1. Cu2HgSnSe4 (space group I-4), +2% biaxial strain in the (001) plane, other dimensions held: PBEsol+D3(BJ) energy relative to the unstrained cell 7.606 meV/atom, mean in-plane stress, positive in tension 2.430 GPa
2. RuCuAl2 (space group P4/mmm), -3% biaxial strain in the (100) plane, other dimensions held: GGA-PBE (remark: doubtful) energy relative to the unstrained cell 29.09 meV/atom
3. Ti<sub>2</sub>NbN<sub>3</sub> (space group #164), -1% biaxial strain in the (0001) plane: GGA-PBE (remark: doubtful) energy relative to the unstrained cell 3.509 meV/atom
4. TiTaSiGe (space group #47), -4.5% biaxial strain in the (001) plane: GGA-PBEsol energy relative to the unstrained cell 39.49 meV/atom, mean in-plane stress, positive in tension -8.748 GPa
5. HfSi<sub>2</sub>O<sub>6</sub> (space group #21), -1% uniaxial strain along [010]: MACE-MPA-0+D3(BJ) (machine-learned potential) energy relative to the unstrained cell 0.360 meV/atom, uniaxial stress, positive in tension -0.671 GPa
6. CaCdZnS<sub>3</sub> (space group #156), +2% biaxial strain in the (0001) plane: PET-OMat-S (machine-learned potential) energy relative to the unstrained cell 4.955 meV/atom, mean in-plane stress, positive in tension 1.507 GPa
7. Hf<sub>2</sub>ZrSi<sub>3</sub>N<sub>8</sub> (space group #1), +1% biaxial strain in the (010) plane: MACE-MPA-0+D3(BJ) (machine-learned potential) energy relative to the unstrained cell 2.058 meV/atom, mean in-plane stress, positive in tension 2.835 GPa
8. Si5C3 (space group Pm), +1% uniaxial strain along [100]: MEAM (force field) energy relative to the unstrained cell 0.849 meV/atom, uniaxial stress, positive in tension 2.156 GPa
9. Cd3SiO5 (space group P4/nmm), -0.5% biaxial strain in the (001) plane: GGA-PBEsol energy relative to the unstrained cell 0.308 meV/atom, mean in-plane stress, positive in tension -0.659 GPa
10. Pb<sub>5</sub>Sn<sub>5</sub>S<sub>6</sub>Te<sub>4</sub> (space group #8), +2.4% biaxial strain in the (100) plane: GGA-PBE energy relative to the unstrained cell 8.130 meV/atom, mean in-plane stress, positive in tension 1.653 GPa
11. ordered Sn<sub>0.5</sub>Ge<sub>0.5</sub>Te (space group #123), +3% biaxial strain in the (001) plane: r²SCAN energy relative to the unstrained cell 20.56 meV/atom, mean in-plane stress, positive in tension 3.507 GPa
12. WSSe, free-standing 2D crystal, +1.6% biaxial strain in its plane: Stillinger-Weber (force field) energy relative to the unstrained cell 7.030 meV/atom, mean in-plane stress, positive in tension 2.276 N/m
13. CsLuC2O6 (space group C2/c), +1% uniaxial strain along [100]: PET-OMat-S (machine-learned potential) energy relative to the unstrained cell 0.159 meV/atom, uniaxial stress, positive in tension 0.330 GPa
14. zinc-blende ZnSe (space group F-43m), +2% uniaxial strain along [111]: RPBE energy relative to the unstrained cell 2.466 meV/atom, uniaxial stress, positive in tension 1.651 GPa
15. Mg<sub>2</sub>SiO<sub>4</sub> (dimagnesium silicate) (space group #164), +2% uniaxial strain along [0001], other dimensions held: rigid-ion Morse (force field) energy relative to the unstrained cell 4.252 meV/atom, uniaxial stress, positive in tension 6.232 GPa
16. pre-perovskite lead titanium oxide, -1.5% biaxial strain in the (110) plane: MACE-MPA-0 (machine-learned potential) energy relative to the unstrained cell 3.104 meV/atom, mean in-plane stress, positive in tension -2.160 GPa
17. ordered GaTe<sub>0.5</sub>Se<sub>0.5</sub> (space group #186), +3% biaxial strain in the (0001) plane, other dimensions held: PBE+D3(BJ) energy relative to the unstrained cell 13.26 meV/atom, mean in-plane stress, positive in tension 2.565 GPa
18. ordered Sc<sub>0.5</sub>In<sub>0.5</sub>N (space group #123), -3% uniaxial strain along [110], other dimensions held: SevenNet-l3i5+D3(BJ) (machine-learned potential) energy relative to the unstrained cell 13.23 meV/atom, uniaxial stress, positive in tension -12.44 GPa
19. Ba<sub>2</sub>ZrTiO<sub>6</sub> (space group #123), +1.2% uniaxial strain along [100]: PET-OMAD-S (machine-learned potential) energy relative to the unstrained cell 1.521 meV/atom, uniaxial stress, positive in tension 2.961 GPa
20. ZnSnO<sub>3</sub> (zinc tin trioxide) (space group #155), +2% biaxial strain in the (0001) plane: PBEsol+D3 energy relative to the unstrained cell 9.107 meV/atom, mean in-plane stress, positive in tension 6.316 GPa
21. trigonal WVS2Te2 (space group #156), +1.5% isotropic strain within the (0001) plane: r2SCAN+rVV10 (remark: doubtful: it includes the strain energy of another functional's geometry) energy relative to the unstrained cell -3.813 meV/atom
22. CdZnSn<sub>2</sub>O<sub>6</sub> (space group #146), +3.6% shear strain between [0001] and [11-20]: GGA-PBE energy relative to the unstrained cell 1.039 meV/atom, shear stress 0.744 GPa
23. ordered Ge<sub>0.75</sub>Si<sub>0.25</sub> (space group #160), -2.4% biaxial strain in the (11-20) plane: GGA-PBE energy relative to the unstrained cell 13.68 meV/atom, mean in-plane stress, positive in tension -4.096 GPa
24. hexagonal cupric selenide, +1% biaxial strain in the (0001) plane: PET-MAD-S 1.6 (machine-learned potential) energy relative to the unstrained cell 2.259 meV/atom, mean in-plane stress, positive in tension 1.780 GPa